{"formula": "Ni6Zn2N", "sg": "Fm-3m", "case": "(1 1 1)-oriented surface, 16.6 Å slab", "xc": "DFT-PBEsol", "work function [eV]": 5.31}
{"formula": "LaRu2Sb2", "case": "film, in (101) orientation,, ca. 8 Å thick, in the ordered crystal's own setting, outermost Sb sites occupied by P", "xc": "DFT-PBEsol", "work function [eV]": 4.48}